r2SCAN+rVV10 with PBEsol's Born charges and ε∞ run on perovskite BaTiO₃:Sr,Zr (4 Sr_Ba + 4 Zr_Ti per 8 f.u.), monodomain at 0 K and constant strain, one unstressed quasi-random configuration, SG P1, pseudocubic lattice parameters a ≤ b ≤ c (remark: this method missed its lab check; the cell is polar, so this may be a frozen ferroelectric's response) finished: large-signal permittivity along a over ±1 MV/cm = 63.4, a-axis polarisation induced by a field of 1 MV/cm in the less polarisable sense = 5.07 μC cm⁻², Wst (1 MV/cm, E ∥ a, stiffer sense) = 2.45 J/cm³, ΔPa at E = 1 MV/cm (softer polarity) = 5.98 μC cm⁻², dielectric energy density under 1 MV/cm applied in the more polarizable sense along a = 3.07 J/cm³
HISS run on O vacancy with Mg in place of Hf beside it near the interface of amorphous HfO2 on amorphous In2O3, 0.6 Å from interface 1 on the amorphous In₂O₃ side (remark: one site in one model; a metastable level in HSE06; the glass itself may hold the carrier; involves a charge at which the stack's own anions bond to each other; the same calculation in HSE06 missed its lab check) finished: +2/+1 trap level above the valence band edge of amorphous In₂O₃ = 2.34 eV
r2SCAN+rVV10 run on a bilayer of WSSe (Se-W-S from the bottom) on WSSe (S-W-Se from the bottom) in AbA BcB stacking, under a vertical pressure of 4 GPa, sites lettered from the bottom, anions in capitals (remark: not checked against measurements) finished: sheet density of electrons donated by the lower layer to the upper layer = 2.53 ×10¹² cm⁻²
r2SCAN run on boundary diffusion of Mn in hcp Ru along the (11-21)[1-100] symmetric tilt boundary (remark: this method missed its lab check) finished: Arrhenius activation energy for diffusion along [1-100], including any point-defect formation term = 3.21 eV, Arrhenius activation energy for diffusion along [11-2-6], including any point-defect formation term = 3.21 eV, activation energy difference relative to bulk diffusion, along the easiest direction = -1.77 eV, effective boundary activation energy with segregation, Qgb + E_seg, minus the bulk activation energy (lowest-Q direction) = -2.14 eV
rev-vdW-DF2 run on the reaction Ni(acac)2* → Ni(acac)* + acac* on Al/Ni-terminated NiAl(110) precovered with 11.0 H per nm², 1.64 nm² cell, acac: acetylacetonate (remark: this method missed its lab check on clean surfaces' barriers; the saddle has no imaginary mode on a rigid slab; DFT didn't follow the whole path; the saddle is mainly another motion than the bond's breaking) finished: activation energy from the adsorbed reactant = 0.35 eV, transition-state level on the energy profile, with the gas-phase reactant as zero = -1.36 eV
HSE06 ΔSCF run on amorphous SiO2 on amorphous InGaZnO4 (model 2), Si atom (bonded to 4 O at 1.60 to 1.64 Å; 2.8 Å from the defect's centre; 3.6 Å into the amorphous SiO2 from the interface) at an O vacancy (charge 0; 2.9 Å into the amorphous SiO2 from the interface) in a stack (remark: atoms' shifts narrowly missed their lab check; one small model of the interface; includes a wider rearrangement of the stack; atoms move off their sites; the carrier is trapped on other atoms nearby; the frozen core made Si's shifts 12% too large in test molecules) finished: EB(Si 2p, with defect) − EB(Si 2p, same atom without defect) = -0.12 eV
LAK on r2SCAN geometries run on amorphous In-Ga-Zn-O (In:Ga:Zn = 1:3:2), Ga atom (bonded to 5 O; to 4 O without the defect; 3.80 Å from the defect) at an O vacancy with one H 3.6 Å away (charge -1; as H on metal; the missing O was bonded to 1 Ga and 3 Zn; the metals nearest to the vacant site are Zn at 1.2 Å, Ga at 1.6 Å, Zn at 2.4 Å, Ga at 3.0 Å and Ga at 3.5 Å) (remark: such values missed their lab check; a learned potential made the glass; metals trap two of the electrons, and in HSE06 such forms are almost never as stable as charge +1) finished: ⁷¹Ga quadrupolar coupling constant C_Q = -23.0 MHz
r2SCAN+rVV10 run on α-cristobalite SiO₂(101) surface with 4.9 single silanols/nm², etch step (*O)3SiF + HCl(g) + NH3(g) → (*O)2SiClF + *OH + NH3(g) (HCl breaking the Si-O back bond, with NH3 as the proton's relay), simulation cell of 1.63 nm² (remark: the saddle covers only a later part of the step) finished: ZPE correction to ETS (referenced to the separated reactants) = 0.20 eV
HSE06+D3(BJ) run on O interstitial near the amorphous HfO₂/monolayer WSe₂ interface, 0.2 Å into the monolayer WSe2 from interface 1, bonded to 1 Hf + 1 Se at charge 0, bonded to 3 Hf at charge -2 (remark: one site in one model) finished: total spin magnetization in charge state -1 = 1 μB, shortest interatomic distance from the O atom to a bonded neighbour, Se, charge state -1 = 1.856 Å, partial charge of the oxygen atom from intrinsic atomic orbitals, charge state -1 = -0.79 e, Hirshfeld spin population of the most spin-polarized atom, W, charge state -1 = 0.36 μB
r2SCAN + transition-state theory with a kT/h prefactor run on O vacancy near the interface of SiO₂ on Si₀.₅Ge₀.₅(001) strained to Si, 0.9 Å into the Si0.5Ge0.5 from interface 1, total charge 0, reaction: Si-Si + HCl → Si-Cl + H-Si (remark: one path at one site in one model; not checked against measurements) finished: log10 of the forward rate constant (s⁻¹) from the ZPE-corrected barrier at 125 °C = 7.8, log10 of the forward rate constant (s⁻¹) from the ZPE-corrected barrier at 400 °C = 10.1, log10 of the backward rate constant in s⁻¹, including ZPE correction, at 125 °C = -8.8, log10 of the backward rate constant in s⁻¹, including ZPE correction, at 400 °C = 0.3
RPBE//rev-vdW-DF2 run on reaction H2* + Br* → HBr* + H* on Sc/Si-terminated ScSi(010) (axes c < a < b) (remark: not checked against measurements) finished: reaction energy at infinite separation of the adsorbed species = 2.09 eV
r2SCAN+rVV10 run on clean silver (111) surface, reaction MoCl5 → MoCl4* + Cl* (dissociative adsorption), A = 1.15 nm² per surface cell (remark: not checked against measurements) finished: adsorption energy before reaction (negative if bound) = -3.13 eV, energy change on going from the separated reactants to the product = -3.27 eV